Simulation summary

[HSE06 on r2SCAN geometries] amorphous form of In2O3, O atom (bonded to 3 In; 1.63 Å from the defect) at an O vacancy (charge +2; the missing O was bonded to 3 In; nearest metals In at 2.2 Å, In at 2.3 Å, In at 2.4 Å, In at 3.1 Å and In at 3.2 Å) (remark: such values missed their lab check; a learned potential made the glass): ¹⁷O NMR quadrupolar coupling parameter C_Q = 4.20 MHz
[LAK on r2SCAN geometries] a-In-Zn-O (cation ratio In:Zn = 1:1), O atom (bonded to 1 In and 3 Zn; 3.37 Å from the defect) at interstitial H (charge +1; as a hydroxyl; nearest metals Zn at 2.5 Å, In at 2.6 Å, In at 2.6 Å, In at 2.7 Å and In at 3.1 Å) (remark: such values missed their lab check; a learned potential made the glass; includes a lasting rearrangement of the glass): ¹⁷O NMR quadrupolar coupling parameter C_Q = 2.09 MHz
[r2SCAN] a-InGaZnO4 obtained at a quenching rate of 3 K ps⁻¹, O atom (bonded to 1 In, 1 Ga and 2 Zn; 3.35 Å from the defect) at interstitial H (charge +1; as a hydroxyl; nearest metals Ga at 2.3 Å, Ga at 2.6 Å, In at 2.8 Å, Zn at 2.9 Å and In at 3.0 Å) (remark: such values missed their lab check; a learned potential made the glass; includes a lasting rearrangement of the glass): ¹⁷O NMR quadrupolar coupling parameter C_Q = -2.16 MHz, electric field gradient asymmetry parameter = 0.58
[LAK on r2SCAN geometries] a-In-Zn-O (cation ratio In:Zn = 2:1), O atom (bonded to 4 In at 2.16 to 2.36 Å), defect-free, quenched sample 6 (remark: such values missed their lab check; a learned potential made the glass): ¹⁷O NMR quadrupolar coupling parameter C_Q = -1.96 MHz
[r2SCAN] amorphous In-Ga oxide (In:Ga = 1:2), O atom (bonded to 1 In and 2 Ga; 2.67 Å from the defect) at an O vacancy holding two H (charge +2; as one H on metal and a hydroxyl; the missing O was bonded to 3 Ga; nearest metals Ga at 1.8 Å, Ga at 2.3 Å, Ga at 2.7 Å, Ga at 3.0 Å and Ga at 3.0 Å) (remark: such values missed their lab check; a learned potential made the glass): ¹⁷O NMR quadrupolar coupling parameter C_Q = 4.14 MHz, electric field gradient asymmetry parameter = 0.40
[LAK on r2SCAN geometries] a-In-Ga-O (cation ratio In:Ga = 1:1), O atom (bonded to 1 In and 2 Ga; 2.49 Å from the defect) at an O vacancy holding two H (charge 0; as two H on metals; the missing O was bonded to 3 Ga; nearest metals Ga at 1.6 Å, Ga at 2.1 Å, Ga at 2.4 Å, In at 3.3 Å and Ga at 3.4 Å) (remark: such values missed their lab check; a learned potential made the glass; includes a lasting rearrangement of the glass): ¹⁷O NMR quadrupolar coupling parameter C_Q = 5.47 MHz
[HSE06 on r2SCAN geometries] amorphous indium gallium zinc oxide with an atomic ratio of In:Ga:Zn = 2:1:3, O atom (of a hydroxyl; neighbours Zn at 2.02 Å (which has 5 O), In at 2.17 Å (6 O), Zn at 2.18 Å (5 O); H at 0.981 Å; 0.98 Å from the defect) at interstitial H (charge +1; as a hydroxyl; nearest metals Zn at 2.4 Å, Ga at 2.4 Å, In at 2.4 Å, Zn at 2.6 Å and In at 2.7 Å) (remark: such values missed their lab check; a learned potential made the glass; includes a lasting rearrangement of the glass): ¹⁷O NMR quadrupolar coupling parameter C_Q = -4.71 MHz, electric field gradient asymmetry parameter = 0.76
[LAK on r2SCAN geometries] amorphous In-Ga-Zn oxide (In:Ga:Zn = 3:2:1), O atom (bonded to 2 In and 1 Ga; 3.54 Å from the defect) at an O vacancy holding one H (charge +1; as H on metal; the missing O was bonded to 1 In, 2 Ga and 1 Zn; nearest metals Ga at 1.9 Å, In at 2.4 Å, Zn at 2.5 Å, Ga at 2.6 Å and Ga at 3.5 Å) (remark: such values missed their lab check; a learned potential made the glass): ¹⁷O NMR quadrupolar coupling parameter C_Q = 2.00 MHz
[r2SCAN] amorphous indium gallium zinc oxide with an atomic ratio of In:Ga:Zn = 4:1:1, O atom (bonded to 1 In, 1 Ga and 1 Zn; to 2 In, 1 Ga and 1 Zn without the defect; 3.11 Å from the defect) at an O vacancy holding one H (charge +1; as H on metal; the missing O was bonded to 4 In; nearest metals In at 2.1 Å, In at 2.3 Å, In at 2.5 Å, In at 2.6 Å and Ga at 3.3 Å) (remark: such values missed their lab check; a learned potential made the glass): ¹⁷O NMR quadrupolar coupling parameter C_Q = 4.55 MHz, electric field gradient asymmetry parameter = 0.77
[r2SCAN] amorphous indium gallium zinc oxide with an atomic ratio of In:Ga:Zn = 1:4:1, O atom (bonded to 3 Ga and 1 Zn; 3.06 Å from the defect) at interstitial H (charge +1; as a hydroxyl; nearest metals Zn at 2.5 Å, Ga at 2.6 Å, In at 2.6 Å, Ga at 2.8 Å and Ga at 2.8 Å) (remark: such values missed their lab check; a learned potential made the glass; includes a lasting rearrangement of the glass): ¹⁷O NMR quadrupolar coupling parameter C_Q = -1.22 MHz, electric field gradient asymmetry parameter = 0.12
[LAK on r2SCAN geometries] amorphous In-Ga oxide (In:Ga = 2:1), O atom (bonded to 2 In and 1 Ga; 3.61 Å from the defect) at interstitial H (charge -1; as H on metal; nearest metals In at 1.9 Å, In at 2.0 Å, In at 2.3 Å, Ga at 3.2 Å and In at 3.3 Å) (remark: such values missed their lab check; a learned potential made the glass; usually not the lowest form at this charge): ¹⁷O NMR quadrupolar coupling parameter C_Q = 4.88 MHz
[r2SCAN] a-In-Ga-O (cation ratio In:Ga = 1:5), O atom (bonded to 3 Ga; 3.61 Å from the defect) at interstitial H (charge -1; as H on metal; nearest metals Ga at 1.7 Å, Ga at 1.8 Å, Ga at 2.7 Å, Ga at 3.2 Å and Ga at 3.2 Å) (remark: such values missed their lab check; a learned potential made the glass; usually not the lowest form at this charge): ¹⁷O NMR quadrupolar coupling parameter C_Q = 5.13 MHz, electric field gradient asymmetry parameter = 0.24